First-principles data

formula	system	theory	remark	La Bader charge [e]	sum of the Bader charges of the ligands [e]	La atom outward displacement [Å]	minimum bond length of the La atom to the surface [Å]	number of surface bonds retained by the La atom
LaCl3 (10-10) surface	top La atom (originally bonded to 8 Cl) carrying 2 PF3, 1.96 nm² surface cell	r²SCAN+rVV10	a state may be metastable	2.08	0.03	-0.06	2.75	7